Simulation summary

Compound	Space group	Case	Theory	Remark	Result
9R copper(10-11) surface	-	t_film = 10.8 Å	rev-vdW-DF2	-	density of states within about 0.2 eV of the Fermi level 0.308 states/eV per atom
Sc4As2PSe	P2/m, monoclinic	-	PET-MAD-S 1.6 (machine-learned potential)	-	volume 20 Å³/atom
PdAgO2(1 0 0) surface	C2/m, monoclinic	t_film = 11.5 Å	MS0	doubtful: it includes the strain energy of another functional's geometry	surface energy 1.0 J/m2
La2SbTe3	P4/nmm	(100) surface, 11.1 Å film	HSE06	-	density of states within about 0.2 eV of the Fermi level 0.353 states/eV per atom
ordered In0.6Al0.4P0.6Sb0.4	Cm, monoclinic	point defect Ge_{P} (site 3 of 3), 1/9 substitution	r²SCAN	-	substitution energy 1.5 eV
LaBiAl2O6	R3	Pb substituting for Bi, 1 in 4	rev-vdW-DF2	-	net spin moment of the cell 0.965 μB; largest spin moment on one atom 0.184 μB
ordered Zr0.75Ti0.25N	P-1, triclinic	point defect Zr_{Ti}⁰, supercell size: 32 atoms, reference: pure elements	PET-MAD-S 1.6 (machine-learned potential)	-	formation energy -0.2 eV
BaGaBi	P3m1, trigonal	-	HSE06	-	theoretical band gap 0.4 eV
VSi2O6(0 0 1) surface	C2/c, monoclinic	t_film = 10.0 Å	r²SCAN	-	mean distance to the nearest neighbour 1.638 Å; distance between the film's outermost nuclei 10.11 Å; shortest distance between two atoms 1.572 Å
Mo2GaC	R3m, rhombohedral	-	r2SCAN+D3(BJ)	-	density of states within about 0.4 eV of the Fermi level 0.513 states/eV per atom
CaYS2	-	(110) slab, slab thickness ca. 11 Å, Miller indices {100} in the underlying cubic lattice, Ba substitution at the outermost Ca positions	PBEsol	doubtful	work function 2.2 eV
Ag2In	-	(101) slab, approximately 8 Å thick, {610} in cubic notation	WC	-	density of states within about 0.2 eV of the Fermi level 0.379 states/eV per atom
TaRu2In	P4/mmm, tetragonal	point defect Pb_{In}, 1/8 substitution	r²SCAN	-	lattice constant a 3.192 Å; lattice constant c 6.351 Å; mean distance from the doped site to its 14 nearest neighbours 2.993 Å; change in volume per atom 0.598 %
PdSnS4	P2/m, monoclinic	-	r²SCAN	-	theoretical band gap 0.7 eV
SbInSeTe2	R3m, rhombohedral	nanosheet, 2L	r2SCAN+D3(BJ)	-	cleavage energy 0.4 J/m2
Ta2Nb4As3P3	P1	Hf substituting for Nb (site 3 of 4), 1 in 16	r²SCAN	-	density of states within about 0.4 eV of the Fermi level 0.285 states/eV per atom